Simulation summary

- intermediate in the aqueous cleavage of the Si-O bond of Si(CH3)3-OSi(OH)3 (a cluster model of a silylated oxide or low-k film) by OH⁻, 3 further explicit waters, etchant at 1 mol/L, associative path; at this point: adduct: ωB97M-V/SMD//B3LYP-D4 Wiberg bond order between the central Si and the leaving O 0.45, IAO charge on the central Si atom 1.51 e, net atomic charge of the leaving O from IAO population analysis -1.06 e